Simulation summary

r2SCAN meta-GGA gives the KHgO3C3N3 (110) surface (space group Pnma) (remark: perhaps lowered by a distortion) a surface energy per unit area of 0.15 J m-2.
r2SCAN+rVV10 predicts that the (01-15) surface of CdInPS (space group R3m) (remark: may be polar) has a surface energy per unit area of 0.95 J m-2.
r2SCAN meta-GGA predicts that the (01-18) surface of Sc3Rh4Hg (space group R-3m) has a surface energy per unit area of 1.71 J m-2.
r2SCAN meta-GGA gives the ordered Ta1.5Nb1.5Sn (0001) surface (space group R32) a surface energy per unit area of 2.10 J m-2.